Be3CdHg3S7 (R3m)
functional: HLE17
computed minimum direct energy gap: 1.018 eV

Ba2TlVO6 (R-3), on the lattice of Ba2TlNbO6
functional: DD-r²SCANH
computed minimum direct energy gap: 2.445 eV

LiSr2AuO4 (P4/mmm)
functional: B3PW91
computed minimum direct energy gap: 3.283 eV

bismuth tungsten oxide (C2/m), -1.5% strain applied along the [010] axis
functional: GW (G₀W₀@r²SCAN)
computed minimum direct energy gap: 3.450 eV

BiAs7S12 (Pm), at the lattice parameters of BiAs7Se12
functional: r²SCAN+D3(BJ)
computed minimum direct energy gap: 0.870 eV

KMg4As3 (P4/mmm)
functional: GW (G₀W₀@HSE06)
computed minimum direct energy gap: 2.344 eV

Cs2InBiI6 (R3)
functional: DFT (LDA)
computed minimum direct energy gap: 0.444 eV

YBiO2Te (P21/m), at the lattice parameters of LaBiO2Te
functional: DFT-HSE06
computed minimum direct energy gap: 2.269 eV
median optical excitation energy: 4.577 eV

ZnTlN3O6 (R3), at the lattice parameters of CdTlN3O6
functional: mTASK
computed minimum direct energy gap: 3.586 eV

Al2SeS (P-3m1)
functional: GW (G₀W₀@PBE)
computed minimum direct energy gap: 3.336 eV

Sr2LiO2I (R-3m)
functional: GW (G₀W₀@r²SCAN)
computed minimum direct energy gap: 4.326 eV

In4Al2P3As3 (P3m1)
functional: DFT-r2SCAN
computed minimum direct energy gap: 1.107 eV

magnesium hexafluorostannate (Fm-3m), at the lattice parameters of MgTiF6
functional: LDA+U
computed minimum direct energy gap: 5.132 eV

Mg2PbZnTe4 (Cm), on the lattice of Mg2CdZnTe4
functional: evGW@r²SCAN
computed minimum direct energy gap: 2.148 eV

Ga2TaSbO8 (Cmmm), under 9 GPa pressure
functional: DFT-HSE06
computed minimum direct energy gap: 3.749 eV

InAlAs2 (P3m1)
functional: SCAN
computed minimum direct energy gap: 0.923 eV

BaAl2TiO6 (P21/c), under 2.5 GPa pressure
functional: DFT-PBEsol
computed minimum direct energy gap: 3.089 eV

K9NTe3 (Pm-3m)
functional: DFT-HSE06
computed minimum direct energy gap: 0.861 eV

GaB4N3P2 (R3m)
functional: GW (G₀W₀@HSE06)
computed minimum direct energy gap: 2.248 eV
median optical excitation energy: 9.124 eV

PICl6 (P-421m), under 8 GPa pressure
functional: DD-RSH-CAM
computed minimum direct energy gap: 4.858 eV
median optical excitation energy: 10.23 eV

GeSi7 (P-4m2)
functional: WC
computed minimum direct energy gap: 0.565 eV

BeHg3S4 (P-43m), under 2 GPa pressure
functional: DFT-HSE06
computed minimum direct energy gap: 1.615 eV
reciprocal of the direction-averaged inverse hole effective mass: 0.835 m0
median optical excitation energy: 6.216 eV

C4H4N8O2 (P21/c), under 4.5 GPa pressure
functional: N12-SX
computed minimum direct energy gap: 3.285 eV

dialuminum triselenide (Pna21)
functional: DFT-HSE06
computed minimum direct energy gap: 1.874 eV
expt.: Al2Se3 (wurtzite, P63mc): band gap 3.1 eV (298 K)